DFT results

Formula	Symmetry	Case	Theory	Remark	Result
PtIr2Fe (100) surface	I-4m2	5.7 Å slab	r²SCAN	-	theoretical band gap Eg 0.0 eV
NiFeSe4 (001) surface	P21/c	11.5 Å slab	DFT-LDA	doubtful	E_vac − EF 4.8 eV
PdSrGe3	I4mm	gold dopant on a palladium site (Au_Pd), 1 in every 5 substituted	GGA-PBEsol	-	DOS near EF (about ±0.4 eV) 0.316 states/eV per atom
Al2YbSi2 (11-20) surface	P-3m1	4.1 Å slab	GGA-PBEsol	-	specific surface energy 1.2 J m⁻²
SnSi8C (010) surface	Cm	3.7 Å slab	HSE	-	theoretical lowest direct bandgap 1.541 eV
PtTi2ScN (100) surface	I4/mcm	11.4 Å slab	PET-OMAD-S (machine-learned potential)	-	specific surface energy 1.9 J m⁻²
Ga3Pt2Sc3 (10-10) surface	P-62m	6.1 Å slab	r2SCAN+SOC	-	specific surface energy 1.7 J m⁻²
LiNbO2	P63/mmc	Ca substituting for Nb, 1 in 8	HSE	doubtful: it includes the strain energy of another functional's geometry	substitution energy E_sub 2.5 eV
In2GaAl3As6	P31m	neutral H interstitial, 36-atom cell, from the pure elements	optB88-vdW	doubtful: it includes the strain energy of another functional's geometry	E_f 1.9 eV
Cu5AuPt2	I4/mmm	neutral platinum vacancy defect (v_Pt), 32-atom supercell	HSE	-	DOS near EF (about ±0.4 eV) 0.238 states/eV per atom
MnP-type NiSi (001) surface	-	13.8 Å slab	GGA-PBEsol	-	DOS near EF (about ±0.2 eV) 0.396 states/eV per atom
Ta2Si	I4/mcm	Hf substituting for Ta, 1 in 16	HSE	-	DOS near EF (about ±0.4 eV) 0.418 states/eV per atom
GaPt2CaSi	P4/nmm	-	TM	doubtful: it includes the strain energy of another functional's geometry	ΔHf -0.9 eV per atom
GaCo2Ge2 (0001) surface	P-3m1	14.1 Å slab	DFT-LDA	-	theoretical band gap Eg 0.0 eV
Sr2Cu	I4/mmm	(101) surface, 11.0 Å film	PET-OMAD-S (machine-learned potential)	-	specific surface energy 0.4 J m⁻²
Ni3PtCoFe3	Pmm2	-	r²SCAN	-	atomic volume 12 Å³/atom
Mo8W3Ta	Immm	-	GGA-PBEsol	-	elastic-constant Debye temperature TD 416.1 K
A15 V3Sn	Pm-3n	Mg substituting for Sn, 1 in 8	optPBE-vdW	-	DOS near EF (about ±0.4 eV) 1.470 states/eV per atom
AcHO2	P21	-	HSE	-	ΔHf -2.6 eV per atom
Al4NiY2Si2	I4/mmm	-	GGA-PBEsol	-	wavenumber of the lowest-lying optical phonon at the Brillouin zone centre (negative if imaginary) 102.8 1/cm
Co4FeTa	F-43m	niobium dopant on a tantalum site (Nb_Ta), 1 in every 4 substituted	GGA-PBEsol	-	substitution energy E_sub 0.2 eV
Y2ScGa3O9	P63	-	MACE-MPA-0 (machine-learned potential)	-	atomic volume 12 Å³/atom
Pd3Pt2Y (0001) surface	R-3m	14.0 Å slab	r2SCAN+SOC	doubtful: it includes the strain energy of another functional's geometry	specific surface energy 1.5 J m⁻²
Be2LiNaP2	P-3m1	neutral lithium vacancy defect (v_Li), 54-atom supercell	r²SCAN	-	mean radial shift ⟨Δr⟩ of the defect's first neighbours (negative if inward) -0.020 angstrom; displacement d_max of the most displaced host atom 0.071 angstrom